{"compound": "reaction Ir(C2H4)2(Cp)* → Ir(cyclo[CCHCHCHCH])(C2H4)2* + H* on Ir(211) precovered with 7.7 NH per nm²", "system": "A = 1.82 nm²", "method": "harmonic transition-state theory on optB88-vdW//rev-vdW-DF2", "remark": "the same calculation in rev-vdW-DF2 missed its lab check on clean surfaces' barriers; an adsorbate's ring lies on the surface, and has nearly left its metal; may be too fast, as any rise to the separated fragments isn't counted", "log10 of the forward rate constant in s⁻¹ at 200 °C": 11.3, "log10 of the forward rate constant in s⁻¹ at 300 °C": 12.0, "log10 of the forward rate constant in s⁻¹ at 400 °C": 12.5}
{"compound": "reaction Ru(CH3)Cp(CO)2* → Ru(cyclo[CCHCHCHCH])(CH3)(CO)2* + H* on Ru(0001) precovered with 1.9 (Cp) per nm²", "system": "A = 1.59 nm²", "method": "harmonic transition-state theory on rev-vdW-DF2", "remark": "this method missed its lab check on clean surfaces' barriers; may be too fast, as any rise to the separated fragments isn't counted", "log10 of the forward rate constant in s⁻¹ at 200 °C": 10.9, "log10 of the forward rate constant in s⁻¹ at 300 °C": 11.2, "log10 of the forward rate constant in s⁻¹ at 400 °C": 11.5, "decadic logarithm of the reactive sticking coefficient at 300 °C in the absence of blocking by the layer": 0.0}
{"compound": "dissociation of adsorbed HCOOH into adsorbed COOH and H on N(CH3)2-precovered Mo(110) (2.7 N(CH3)2 per nm²)", "system": "A = 1.12 nm²", "method": "harmonic transition-state theory on optB88-vdW//rev-vdW-DF2", "remark": "the same calculation in rev-vdW-DF2 missed its lab check on clean surfaces' barriers", "log10 of the forward rate constant in s⁻¹ at 200 °C": 10.3, "log10 of the forward rate constant in s⁻¹ at 300 °C": 10.9, "log10 of the forward rate constant in s⁻¹ at 400 °C": 11.3, "log10(k_rev/s⁻¹) at 300 °C, per site at unit coverages": 3.9}
{"compound": "hydrogen transfer to the surface (SiH3N(CH3)2* → SiH2N(CH3)2* + H*) on tetragonal MoSi2(112) with Si termination and an initial Si adatom density of 16.9 nm⁻²", "system": "A = 1.24 nm²", "method": "harmonic transition-state theory on optB88-vdW//rev-vdW-DF2", "remark": "the same calculation in rev-vdW-DF2 missed its lab check on clean surfaces' barriers; the surface itself rearranges; the layer has a lower arrangement that the search missed; the layer rearranges into a lower form than its reference; may be too fast, as any rise to the separated fragments isn't counted", "log10 of the forward rate constant in s⁻¹ at 200 °C": 1.1, "log10 of the forward rate constant in s⁻¹ at 300 °C": 2.9, "log10 of the forward rate constant in s⁻¹ at 400 °C": 4.3}
{"compound": "reaction Rh(EtCp)(cod)* → Rh(cyclo[CCH2CH2CHCHCH2CH2CH])(EtCp)* + H* on Rh(211) precovered with 11.2 H per nm²", "system": "1.78 nm² cell, cod: 1,5-cyclooctadiene", "method": "harmonic transition-state theory on RPBE//rev-vdW-DF2", "remark": "an adsorbate's ring lies on the surface, and has nearly left its metal; the barrier may be too high, as the path starts above the reactants' lowest state; may be too fast, as any rise to the separated fragments isn't counted; the reactant is unbound in this method, so this means little", "log10 of the forward rate constant in s⁻¹ at 200 °C": 0.8, "log10 of the forward rate constant in s⁻¹ at 300 °C": 2.9, "log10 of the forward rate constant in s⁻¹ at 400 °C": 4.4}